HISS predicts that the V_Se (q = 0) defect (site 2 of 2) in a sheet of Mo4S5Se2Te (36-atom cell) (remark: doubtful) has an EA of 4.19 eV.
r2SCAN+rVV10 predicts that a sheet of CrSeBr in P3m1 (2 layers) (remark: doubtful) has an EA of 4.01 eV.
N12-SX predicts that a (100) slab of HgZn2S3 (mercury zinc sulfide) in Imm2 (5.8 Å film) has an EA of 3.50 eV.
HISS gives the Br_I defect in a sheet of TlCaTeI (1 in 9) (remark: doubtful) an EA of 3.50 eV.
r2SCAN meta-GGA gives Al substituting for Si in a sheet of SiP (1 in 32) (remark: doubtful) an EA of 5.83 eV.
DFT-LDA gives a (110) slab of delta-AlLiO2 (5.5 Å film) an EA of 2.41 eV.
DFT (PBEsol) predicts that a (110) slab of Ba2Ta2O7 (barium tantalum oxide) in C2/m (12.4 Å film) has an EA of 2.16 eV.
HISS predicts that a (110) slab of Bi3LiO4At2 in Amm2 (7.9 Å film) has an EA of 2.98 eV.
HSE06 hybrid DFT predicts that the F_O defect (next to 2 Mn and 1 Pd) in a sheet of MnPdO4 (manganese palladium oxide) (1 in 24) (remark: not the ground state) has an EA of 5.97 eV.
r2SCAN meta-GGA predicts that a (010) slab of Rb2CuVS4 (rubidium copper vanadium sulfide) in Fddd (13.2 Å film) has an EA of 3.52 eV.
HSE06 hybrid DFT predicts that a (001) slab of Si in P21/m (15.7 Å film, hydrogen-capped) has an EA of 3.69 eV.
HISS gives a (001) film of Ba2CuP2O8 (about 13 Å thick, with Se for the outermost O) an EA of 6.25 eV.
HSE06 hybrid DFT predicts that a (001) slab of CaZnP (calcium zinc phosphide) in C2/m (12.5 Å film) has an EA of 1.77 eV.
r2SCAN meta-GGA gives the (11-20) surface of KTlCl2 in R3m (10.8 Å film) an EA of 1.64 eV.
vdW-DF2 gives the (11-20) surface of Cs2Y2S3Te in P3m1 (10.3 Å film) an EA of 2.44 eV.
HSE06 hybrid DFT predicts that a (010) slab of Zn2Hg2STe3 in Cm (6.5 Å film) has an EA of 3.73 eV.